Computed values

At the PBEsol level, monoclinic CdHgMg2Te6Zn2 (P2) (under biaxial strain of -2.4% in the (001) plane) shows a volume of 27.6 Å³/atom.